Computed values

Calculations on Gd3YCu2O8 (Amm2, No. 38) with DFT-PBEsol yield a volume of 12.4 A^3/atom.
With DFT (r2SCAN), we obtain for BaPdP (P-6m2, No. 187) a volume of 24.4 A^3/atom.
With MACE-MPA-0 (machine-learned potential), we obtain for V3Cr5 (Im-3m, No. 229) a volume of 12.3 A^3/atom.
With MACE-MPA-0+D3(BJ) (machine-learned potential), we obtain for RuInI6 (C2) a volume of 34.4 A^3/atom.